Calculated properties

We ran LDA on Au<sub>2</sub>Si<sub>3</sub>Sr<sub>2</sub>Zn<sub>3</sub> (C2, no. 5) (remark: doubtful: the cell and its end members may not have kept one structure) and found that its energy relative to the composition-weighted average of SrAuZn<sub>3</sub> and SrAuSi<sub>3</sub> in their I4mm forms is 6.776 meV atom⁻¹.
We ran vdW-DF on Au<sub>2</sub>Si<sub>5</sub>Sr<sub>2</sub>Zn (Amm2, no. 38) (remark: doubtful) and found that its energy relative to the composition-weighted average of SrAuZn<sub>3</sub> and SrAuSi<sub>3</sub> in their I4mm forms is 21.84 meV atom⁻¹.